{"formula": "orthorhombic Ta₃Co", "sg": "No. 63", "xc": "PBEsol", "average volume per atom [Å^3/atom]": 15.8}
{"formula": "MgCd2Zn3S6", "sg": "P3m1", "case": "+1% biaxial strain in the (11-20) plane", "xc": "GW (G₀W₀@PBE)", "theoretical Eg (direct) [eV]": 2.386}
{"formula": "tetragonal Ti₄IrCo", "sg": "No. 123", "xc": "r2SCAN", "electronic density of states near the Fermi level (within about 0.2 eV) [states/eV per atom]": 0.548, "degree of spin polarisation around EF [%]": 4.36}
{"formula": "rhombohedral AgNi₂IO₆", "sg": "No. 146", "case": "-1% biaxial strain in the (0001) plane", "xc": "HSE06", "remark": "not the ground state", "unit-cell parameter a [Å]": 5.208, "length of lattice vector c [Å]": 14.67, "density [g/cm^3]": 6.480, "average nearest-neighbor distance ⟨dNN⟩ [Å]": 1.950, "shortest Ni–neighbor distance in the first coordination shell [Å]": 1.999, "longest Ni–neighbour distance in the first coordination sphere [Å]": 2.225}
{"formula": "cubic Y₄NO₃", "sg": "No. 221", "xc": "GAM", "bulk modulus B [GPa]": 135}
{"formula": "cubic IrPb₂", "sg": "No. 225", "xc": "PBEsol", "average volume per atom [Å^3/atom]": 23.7}
{"formula": "orthorhombic MgCuAgI₄", "sg": "No. 40", "xc": "PBEsol", "formation energy from the elements [eV/atom]": -0.69}
{"formula": "monoclinic Ag₇Al₃", "sg": "No. 12", "xc": "LDA", "remark": "doubtful: the k-mesh, or the interpolation on it, may be too coarse", "electronic density of states near the Fermi level (within about 0.2 eV) [states/eV per atom]": 0.239}
{"formula": "rhombohedral Zr₂VAl₃", "sg": "No. 166", "case": "spins alternating (0001) planes", "xc": "r2SCAN+SOC", "magnetization M [μ_B/atom]": 0.00}
{"formula": "L21 MnPd₂In", "case": "+1% biaxial strain in the (001) plane", "xc": "PBEsol+DMFT", "largest long-lived d-shell local moment in the paramagnetic state [μB]": 3.982, "max. d-shell μ_inst [μB]": 4.064}
{"formula": "orthorhombic VPtGa", "sg": "No. 63", "case": "-4.5% uniaxial strain along [010]", "xc": "HSE12s", "electronic density of states near the Fermi level (within about 0.4 eV) [states/eV per atom]": 0.270, "maximum local spin moment [μB]": 2.237}
{"formula": "tetragonal YScAl₂N₄", "sg": "No. 119", "xc": "r2SCANh", "theoretical energy gap [eV]": 2.11}
{"formula": "tetragonal UAuSb₂", "sg": "No. 129", "case": "+3% biaxial strain in the (001) plane, other dimensions held", "xc": "PBEsol", "average nearest-neighbor distance ⟨dNN⟩ [Å]": 3.052, "shortest U–neighbor distance in the first coordination shell [Å]": 3.208, "longest U–neighbour distance in the first coordination sphere [Å]": 3.304}
{"formula": "NbIr3Ga2", "sg": "P4/mmm", "case": "at 5 GPa", "xc": "r2SCAN", "electronic density of states near the Fermi level (within about 0.2 eV) [states/eV per atom]": 0.259, "elastic stiffness constant C13 [GPa]": 218.3, "elastic stiffness constant C33 [GPa]": 419.5, "elastic stiffness constant C44 [GPa]": 138.3}
{"formula": "monoclinic CuZnGaSe₃", "sg": "No. 8", "xc": "r2SCAN", "formation energy from the elements [eV/atom]": -0.62}
{"formula": "C6H6N4O2", "sg": "P-1", "case": "+2% biaxial strain in the (100) plane, other dimensions held", "xc": "HSE06+D3(BJ)", "remark": "doubtful", "average electron effective mass [m_0]": 2.26}
{"formula": "Pb2TaO4", "sg": "I4/mmm", "xc": "HSE06", "electronic density of states near the Fermi level (within about 0.2 eV) [states/eV per atom]": 0.357}
{"formula": "tetragonal Mo₆CoMn₂Ni₃", "sg": "No. 99", "xc": "PBEsol", "average volume per atom [Å^3/atom]": 12.9}
{"formula": "orthorhombic VGe₂ (vanadium digermanide)", "sg": "No. 62", "xc": "SOGGA", "electronic density of states near the Fermi level (within about 0.4 eV) [states/eV per atom]": 0.715}
{"formula": "tetragonal Ca₄ZnO₅", "sg": "No. 79", "case": "+1% biaxial strain in the (001) plane", "xc": "HSE06", "theoretical Eg (direct) [eV]": 4.706, "strain energy [meV atom⁻¹]": 1.824, "average in-plane stress (σxx + σyy)/2 (tensile > 0) [GPa]": 2.415}
{"formula": "TiVMo2O6", "sg": "R3", "case": "+1% uniaxial strain along [0001]", "xc": "r2SCAN", "electronic density of states near the Fermi level (within about 0.2 eV) [states/eV per atom]": 0.331, "applied uniaxial stress (σ > 0 for tension) [GPa]": 1.605}
{"formula": "monoclinic CsMgAlP₂", "sg": "No. 12", "xc": "HLE17", "theoretical energy gap [eV]": 2.33}
{"formula": "Sc4FePd", "sg": "P4/mmm", "xc": "PET-OMat-S (machine-learned potential)", "bulk modulus B [GPa]": 67}
{"formula": "tetragonal Ag₃CuS₂", "sg": "No. 88", "case": "-1.6% biaxial strain in the (001) plane", "observed": "unstrained Ag3CuS2 (jalpaite, I41/amd): optical gap = 1.05 eV (optical reflectance)", "xc": "DD-r2SCANH", "theoretical Eg (direct) [eV]": 1.793, "median optical transition energy [eV]": 4.791}